DFT results

Bi on Si's site at the intrinsic stacking fault on (111) in SiC in F-43m (charge +1) was studied in PBEsol on rescaled r²SCAN geometries (VASP) (remark: not checked against measurements; uncertain by about 0.01 eV from the potential step across the fault), where its segregation energy (on the site nearest the fault plane, negative if bound, from the side of the polar fault on which the guest's energy is lower) equals 0.124 eV and its segregation energy (on the lowest site near the fault, negative if bound, from the side of the polar fault on which the guest's energy is lower) equals 0.067 eV.
Within r²SCAN+rVV10, EtSH adsorbed on bare anatase TiO2(101) (coverage 0.86 per nm², intact) (remark: not checked against measurements) is found to have an adsorption energy (negative if bound) of -1.02 eV.
gaseous AlMe(OH) (name: hydroxo(methyl)aluminium) was studied in ωB97M-V without VV10//ωB97X-D3(BJ) (remark: not checked against measurements), where its mean static electronic polarizability equals 8.73 Å³.
The reaction O-[C4H12NSi]* + Ru(EtCp)(dmpd) → O-Ru(EtCp)* + [C4H12NSi]dmpd (Ru(EtCp)(dmpd) = (2,4-dimethylpentadienyl)(ethylcyclopentadienyl)ruthenium) at a full inhibitor layer of bis(dimethylamino)dimethylsilane (bound by SiMe2(NMe2)2 + H* → SiC4H12N* + C2H7N; 2.1 per nm²) on amorphous SiO2 with 4.1 OH/nm² (1.45 nm² cell) was studied in ωB97M-V//r²SCAN+rVV10 (remark: not checked against measurements; from a constrained structure, not a true saddle; one patch of a glass that a learned potential made; the slab has a lower form), where its transition-state energy (relative to the separated reactants) equals 2.97 eV and its activation barrier (from the adsorbed state) equals 3.90 eV.
The reaction PH2C(CH3)3(g) → PHC(CH3)3* + H* (dissociative adsorption) at the two atoms of one dimer (bare As and bare As) on clean GaAs(001)-c(4×4)β (the dimer is the middle one of its block, 1.28 nm² cell) was studied in rev-vdW-DF2//r²SCAN+rVV10 (remark: not checked against measurements; other bonds change too), where its reaction energy (from the separated reactants to the product) equals 0.91 eV.
Within r²SCAN + spin-orbit coupling + Boltzmann transport with a constant mean free path, La3Ni3Zn in Cmcm (r2SCAN structure, axes a < b < c) (remark: the same calculation in r2SCAN missed its lab check) is found to have an apparent carrier density from the size of the mean Hall coefficient at 295 K of 2.36 ×10²² cm⁻³ and a Hall mobility at 295 K per nm of mean free path of 1.27 cm²/(V s).
Within DD-PBE0, an O2 molecule at an interstitial site in amorphous InGaZnO with an In:Ga:Zn ratio of 1:1:4 (mean over sites beside voids) (remark: a learned potential made the glass; not checked against measurements, and a related check on crystals missed) is found to have an effective correlation energy U of 0.51 eV.
Within r²SCAN+rVV10, a single Br atom on a freestanding h-BN monolayer with one B vacancy (remark: r2SCAN+rVV10 missed the one such barrier measured; the atom probably desorbs more easily than it passes) is found to have a barrier to pass through the sheet from where it lands of 2.61 eV.
Within rev-vdW-DF2, As in place of one Ni atom 4.0 Å below the Ni/Si-terminated NiSi(111) surface (axes b < a < c) (remark: metastable, as a structure with a displaced host atom lies over 1 eV lower) is found to have a height of As above the clean surface's top atoms of -3.94 Å, a displacement of As from the lattice site of 0.22 Å, a distance from As to the nearest Si of 2.41 Å, a distance from As to the nearest Ni of 2.58 Å, a Bader charge of As of -0.58 e and a largest displacement of a host atom of 0.36 Å.
Within HSE06, O vacancy with added N near the amorphous HfO2/amorphous InGaZn4O7 interface (1.0 Å into the amorphous HfO2 from interface 1) (remark: one site in one model; not checked against measurements) is found to have a binding energy (positive if bound) relative to a free N atom (charge 0 before and after) of 5.10 eV.
Within r²SCAN, an O atom (bonded to 1 In, 1 Ga and 1 Zn; 2.41 Å from the defect) at an O vacancy (charge +2; the missing O was bonded to 1 In, 1 Ga and 1 Zn; nearest metals In at 2.6 Å, Zn at 2.7 Å, Zn at 2.8 Å, Ga at 2.9 Å and In at 3.1 Å) in amorphous phase of InGaZnO4 (270 K/ps quench) (remark: such values missed their lab check; a learned potential made the glass; includes a lasting rearrangement of the glass) is found to have a quadrupole coupling C_Q of ¹⁷O of 5.18 MHz and a field-gradient asymmetry η of 0.50.
*CH3CH2CH2CH3 → *CH3CH2CH2CH2 + *H on the N/Ti-terminated TiN(100) facet was studied in harmonic transition-state theory on rev-vdW-DF2 (remark: this method missed its lab check on barriers), where its log10 of the forward rate constant in s⁻¹ (200 °C) equals -2.9, its log10 of the forward rate constant in s⁻¹ (300 °C) equals -0.4, its log10 of the forward rate constant in s⁻¹ (400 °C) equals 1.4, its log10 of the backward rate constant in s⁻¹ (300 °C, per site at unit coverages) equals 8.8 and its log10 of the reaction probability per collision from the gas (300 °C) equals -12.6.